First-principles data

DFT (PBEsol) run on HfSnSe4, sheet, +1% biaxial strain in its plane finished: work function = 5.87 eV